Computed values

crystal, functional, remark, Hirshfeld charge on the Ru in the product [e]
gas-phase oxidative addition of HCl to RuCl4 to form RuHCl5, ωB97X-D3(BJ), "spin-contaminated; a species has a lower, rearranged form", 0.52